Simulation summary

Formula, Symmetry, System, Theory, Remark, Result
clean (110) surface of NiAl, -, "surface Ni atom (bonded to 6 Al and 4 Ni, and to B of the adsorbate; 0.1 Å below the adsorbate-free surface's top heavy atom) beside intact adsorbed BCl3, θ = 1.08 nm⁻²", RPBE ΔSCF on r²SCAN+rVV10 geometries, "its lab check passed, but had no case like this", "E_B(Ni 2p3/2) (E_F = 0, calibrated to one experimental line) 853.20 eV; XPS chemical shift of Ni 2p3/2 from the substrate component 0.33 eV"
"β-Si3N4(0001) (NH2: 6.0 nm⁻², NH: 6.0 nm⁻²)", -, "etch step (*N)2(*NH)Si(OH) + HF(g) → (*N)2(*NH)SiF + H2O(g) (HF replacing OH), 1.50 nm² supercell", r²SCAN+rVV10, -, "calculated electronic gap of the starting thin slab model, counting surface states 3.91 eV; calculated thin-slab band gap including surface states at the transition state 3.78 eV; calculated electronic band gap of the thin slab model at the end of the step, including surface states, with any evolved gas removed 3.85 eV"
GaN, F-43m, "N vacancy at the intrinsic stacking fault on (111), charge +1", HSE06 on r²SCAN geometries, not checked against measurements, "dopant segregation energy at the site closest to the fault plane, taken from the side of the polar fault with the lower dopant energy, negative values meaning segregation is favored 0.141 eV; minimum segregation energy over sites near the planar fault, for the side of the polar fault on which the defect has the lower energy, negative if bound to the fault 0.000 eV"
low-density a-InGaZnO4 (5.24 g/cm³) with interstitial O, -, "at a site where it rests at charge 0 as a peroxide ion, with O bonded to Ga at 1.99 Å, In at 2.21 Å, and O bonded to Zn at 2.07 Å, In at 2.25 Å, Zn at 2.29 Å", HSE06 (relaxed in HSE06), "a learned potential made the glass; not checked against measurements, and a related check on crystals missed; one site in one model; includes a lasting rearrangement of the glass", transition level ε(2−/0) measured from the VBM 1.38 eV
phosphorus-doped 2H-MoS2 (P63/mmc) at a doping concentration of 2.3×10²¹ cm⁻³ (6.25% of S sites), -, "layered bulk, neutral dopants in a periodic supercell, undoped r2SCAN+rVV10 lattice parameters, without SOC", HSE06 on r²SCAN+rVV10 geometries, this method missed its lab check, "rigid-band c-axis hole optical mass of the dopant-free host at the same carrier concentration 1.16 m_0; m_opt,⊥c of the pristine host under rigid-band hole doping to the same carrier concentration 0.786 m_0"
"TiN(111), with a full layer of O in the places of the next N, and H on one O in three", -, "N atom (in C6H19N2Si, which has no bond to the surface; bonded to 2 C and Si) of reacted SiMe2(NMe2)2 (turned into C6H19N2Si (with H from the slab, with no bond to the surface)), coverage 1.08 per nm²", r²SCAN ΔSCF on r²SCAN+rVV10 geometries, "not checked against measurements; an idealized termination; other products may be lower; the hole is probably overscreened in this small cell; a charge-transfer final state, so the main line may lie higher", "vacuum-referenced N 1s binding-energy shift (work function of the adsorbate-free surface added) vs. gas-phase SiMe2(NMe2)2 (N bonded to 2 C and Si) 0.61 eV; final-state (screening) part of the N 1s shift (relative to N bonded to 2 C and Si in gaseous SiMe2(NMe2)2, after adding the adsorbate-free surface's work function) -1.17 eV"
"HfCp(NMe2)3 adsorbed on Ru(0001), with a quarter layer of O in hcp hollows (2×2)", -, "coverage 0.99 per nm², intact", vdW-DF2, -, length of the shortest adsorbate-to-surface Hf-O bond 2.26 Å
gaseous MoO2Cl(OH)⁻, -, "doublet, anion of: chloro(hydroxo)dioxomolybdenum", ωB97X-D3(BJ), -, maximum bond angle θ(O-Mo-O) 116 deg
non-crystalline Ga-Zn oxide of metal composition Ga:Zn = 1:2, -, "O atom (bonded to 1 Ga and 3 Zn; 3.92 Å from the defect) at interstitial H (charge -1; as H on metal; nearest metals Zn at 1.7 Å, Zn at 1.7 Å, Zn at 2.8 Å, Ga at 2.8 Å and Zn at 3.1 Å)", HSE06 on r²SCAN geometries, "such values missed their lab check; a learned potential made the glass; usually not the lowest form at this charge; the sign means little, as η is near 1", ¹⁷O quadrupole coupling C_Q (eQV_zz/h) -2.57 MHz
hafnium oxide HfO2, -, "O PKA, monoclinic baddeleyite structure, axes a < b < c, β = 99°, bonded to 3 Hf, 192-atom cell at 0 K, kicked along [-1 -0.35 0.36], 68° from pointing at a bonded neighbour, on a line that passes 0.8 Å from the Hf atom 3.5 Å ahead, one trajectory after a recoil of 35.7 eV", RPBE on r²SCAN geometries, not checked against measurements, excess potential energy ΔE_pot over the pristine lattice at the trajectory's highest-energy snapshot 24.34 eV
clean Si(001)-(2×1) surface, -, "reaction SiCl4(g) → SiCl3* + Cl* (dissociative adsorption; the two halves go to the two atoms of one dimer) at whichever two nearby dimer atoms give the lowest path (bare Si and bare Si), surface cell area 2.36 nm²", transition-state theory on r²SCAN+rVV10, this method missed its lab check on barriers, log10(k/s⁻¹) from the adsorbed state at 800 °C 10.6; log10(k/s⁻¹) from the adsorbed state at 1000 °C 10.8
interstitial-type H defect near the boundary of non-crystalline Al2O3 on non-crystalline InGaZnO4, -, "2.1 Å from interface 1 in a-InGaZnO4, bonded to 1 O for q = +1 and to 1 Zn for q = -1", r²SCAN, one site in one model; the same calculation in HSE06 missed its lab check, "effective correlation energy U (negative for negative-U behavior), charge state 0 -4.06 eV"
Mo at the Σ11 (113)[1-10] STGB of Cu (fcc), -, "substitutional (Cu replaced), solute loading 3.14 atoms per nm²", r²SCAN, -, "minimum Mo-Cu distance 2.56 Å; molybdenum solute charge by Bader partitioning 0.58 e; GB expansion along the plane normal, referenced to the clean GB 0.09 Å"
4H-SiC, -, "(V_C–Ti_Si) defect complex, at the h site of C and the k site of Si, spin moment 0 μB in charge state 0 and 1 μB in charge state -1", r²SCAN, the spin is unsure; a lower electronic state was found; such energies were too low in their lab check, vertical emission energy for radiative capture of an electron by the defect in charge state 0 0.62 eV; vertical photoionization energy for electron emission from charge state -1 1.49 eV; vertical photoluminescence energy for hole capture at charge -1 1.12 eV; vertical hole photoionization energy of the defect in charge state 0 1.99 eV
amorphous In-Ga-Zn oxide (In:Ga:Zn = 1:1:4), -, "Zn atom (bonded to 4 O; 3.68 Å from the defect) at an O vacancy holding one H (charge +1; as H on metal; the missing O was bonded to 1 Ga and 2 Zn; nearest metals Zn at 1.9 Å, Ga at 1.9 Å, Zn at 2.3 Å, Zn at 3.5 Å and In at 3.6 Å)", LAK on r²SCAN geometries, such values missed their lab check; a learned potential made the glass, ⁶⁷Zn quadrupolar coupling constant C_Q -10.9 MHz
a free-standing (100) film of 6 cation layers cut from polar orthorhombic (Pca21) HfO2, -, "polar axis c, 1×2 cell, bare, doped with 1 Al for Hf and 1 interstitial H per 51 Å² cell, dopants in the middle layers", one-shot HSE06 on r²SCAN+rVV10 orbitals and geometries, not checked against measurements; the doped film is only metastable; the k-mesh can miss a band edge, ionisation potential referenced to the higher of the two faces' vacuum levels 8.45 eV; ionization energy of the surface with the lower vacuum level 8.36 eV; E_EA on the high-vacuum-level side of the film 2.89 eV; EA (lower-vacuum-level face) 2.80 eV; calculated bandgap energy (counting any surface states) 5.56 eV
dissociative ionization of gaseous CHF2CH2 into CHF2CH + H⁺ + 2 e⁻ by electron impact, -, "parent molecule: 2,2-difluoroethyl radical", PBE0-D3(BJ)//ωB97X-D3(BJ), not checked against measurements, thermochemical threshold E_th(0 K) 18.26 eV
near-interface C_O with added F in a-SiO2/a-InGaZnO4 (model 2), -, at a depth of 2.0 Å in amorphous InGaZnO4 from interface 1, HISS, one site in one model; a nearby site is lower; a lower state of another sort isn't counted; includes a wider rearrangement of the stack; not checked against measurements, "energy released on binding a free F atom, with the defect in charge state +2 both before and after 3.55 eV"
gaseous AlMe2Ph, -, name: dimethyl(phenyl)aluminium, B2GP-PLYP-D3(BJ)//ωB97X-D3(BJ), not checked against measurements, VIE 9.08 eV; adiabatic ionisation potential (AIP) 8.65 eV; EA_ad 0.09 eV; VDE (anion) 0.82 eV
substitutional Ge impurity at a lattice site 5.2 Å beneath the (111) surface of Mo, -, -, rev-vdW-DF2, -, Ge height above the topmost atoms of the clean surface -5.15 Å; Ge off-centering distance 0.05 Å; shortest Ge–Mo distance 2.69 Å; Ge Bader charge -0.47 e; largest shift in a host atom's position 0.04 Å
"tetragonal P42/nmc phase of Hf0.5Zr0.5O2 with Ca on 3.12% of the cation sublattice, 1.56% of O sites vacant for charge compensation and a further 3.12% vacant without compensation", -, "zero external stress, random alloy modelled by one Zr16Hf15CaO61 SQS", r²SCAN+rVV10, this method missed its lab check; functionals disagree widely, "orientationally averaged static dielectric constant, clamped cell 94.5; lowest principal static dielectric constant at constant strain 20.1; intermediate principal static dielectric constant at constant strain 53.2; largest principal static dielectric constant at fixed strain 210.2"
V (single atom) / free-standing pristine 1L GaS, -, "as adsorbed, periodic sheet model with 64 atoms", r²SCAN+rVV10, -, highest occupied level relative to vacuum on the atom side -4.64 eV; E_LUMO vs. vacuum level on the side with the atom -4.13 eV
non-crystalline In-Ga oxide of metal composition In:Ga = 1:2, -, "In atom (bonded to 5 O; 2.94 Å from the defect) at interstitial H (charge +1; as a hydroxyl; nearest metals Ga at 2.5 Å, Ga at 2.6 Å, In at 2.7 Å, Ga at 2.7 Å and In at 2.9 Å)", LAK on r²SCAN geometries, "such values missed their lab check, which had only other elements; a learned potential made the glass; includes a lasting rearrangement of the glass", C_Q(¹¹⁵In) -150 MHz
sp²-bonded a-BN, -, "one Ne atom, diffusion bottleneck of a single cell, in an B8N8 ring, centered 2.15 Å from the closest atom of the guest-free glass, closest contact d(Ne–N) = 2.33 Å", PBE0-D3(BJ) on r²SCAN+rVV10 geometries, not checked against measurements; the glass is a bond-switching model, "activation energy of permeability (peak of the lowest-barrier path across the glass, gas-phase reference) 0.75 eV; bottleneck energy of the easiest diffusion path through the glass, relative to the most stable site 0.76 eV"